* a-SiO2 capped with 2.1 trimethylsiloxy and 2.1 OH groups per nm², Hf atom (bonded to 4 Cl, and to 2 O of the surface) of intact adsorbed HfCl4, coverage 0.69 per nm²: r2SCAN+rVV10 (remark: one small patch, and a learned potential made the glass; the surface is metastable, as it has a lower form) shortest Hf–Cl bond length 2.33 Å, d_max(Hf–Cl) 2.41 Å, shortest Hf–O bond length to the surface 2.28 Å, length of the longest bond from hafnium to surface oxygen 2.36 Å, perpendicular height above the outermost heavy atom of the adsorbate-free substrate -1.6 Å
* W(110)-(2×1) with 0.5 ML of O in threefold hollow sites, Hf atom (in Cl3Hf; bonded to 3 Cl, and to 2 O and W of the surface) of the adsorbed product of the step HfCl4 → HfCl3* + Cl*, coverage 0.88 per nm²: r2SCAN+rVV10 (remark: the product may have lower forms) shortest Hf–Cl bond length 2.33 Å, d_max(Hf–Cl) 2.57 Å, shortest Hf–O bond length to the surface 1.97 Å, length of the longest bond from hafnium to surface oxygen 2.06 Å, interatomic distance of the Hf-W bond (adsorbate to substrate) 3.26 Å, perpendicular height above the outermost heavy atom of the adsorbate-free substrate 1.4 Å